Computed values

anatase TiO2 (I41/amd), interstitial Au / r2SCAN with HSE06 band edges (remark: a lower state may be missing; such peaks were too low in GaN) / emission peak energy for radiative hole capture in charge state +1: 1.18 eV
cubic scandium(III) oxide (Ia-3, no. 206), interstitial arsenic atom / r2SCAN with HSE06 band edges (remark: a lower state may be missing; an unsure finite-size correction; such peaks were too low in GaN) / emission peak energy for radiative hole capture in charge state +2: 0.90 eV
Dy2O3 (Ia-3), B on O's site / r2SCAN with HSE06 band edges (remark: an unsure finite-size correction; a charge may not be stable; such peaks were too low in GaN) / emission peak energy for radiative electron capture in charge state +4: 1.40 eV
3C-SiC (F-43m), interstitial Fe / r2SCAN with HSE06 band edges + a polaron self-interaction correction (remark: a lower state may be missing; a charge may not be stable; such peaks were too low in GaN) / emission peak energy for radiative hole capture in charge state +1: 1.15 eV